{"formula": "cubic BaZrO3", "sg": "Pm-3m", "case": "+1.2% uniaxial strain along [111]", "xc": "rigid-ion Morse (force field)", "strain energy [meV per atom]": 1.418, "uniaxial normal stress (compression negative) [GPa]": 2.568}